Simulation summary

r²SCAN gives ordered InP0.5As0.25Sb0.25 (space group I-4, No. 82) a cell length a of 6.121 Å and a c-axis lattice parameter of 12.19 Å.
r²SCAN gives O-site N (next to 1 Ir and 1 W) in IrWO5 (space group Pm, No. 6) (1 in every 20 substituted) a cell length a of 3.903 Å, a b lattice parameter of 3.753 Å, a c-axis lattice parameter of 6.498 Å, an avg. dopant–NN distance (2 neighbors) of 1.807 Å and a volume change per atom of -0.207 %.